Computed values

[r2SCAN on HSE06 geometries] cubic C [Fd-3m, no. 227], point defect Hg_C, charge 0, spin 1, about C2v symmetry, nucleus: C with 4 C at 1.53 to 1.58 Å, 3.8 Å from the atom with the most spin, mean of 2 alike (remark: in a test radical the isotropic part was over 25% off the all-electron value): ¹³C isotropic hyperfine parameter a_iso = 6.76 MHz, axial component b of the carbon-13 hyperfine tensor (A∥ = a + 2b) = 0.58 MHz
[r2SCAN on HSE06 geometries] β-SiC, point defect Cr_Si, 3C polytype, charge +1, spin 1/2, about D2d symmetry, nucleus: C with 4 Si at 1.88 to 1.89 Å, 3.62 Å from the atom with the most spin, mean of 4 alike (remark: in a test radical the isotropic part was over 25% off the all-electron value): ¹³C isotropic hyperfine parameter a_iso = -1.78 MHz, axial component b of the carbon-13 hyperfine tensor (A∥ = a + 2b) = -0.25 MHz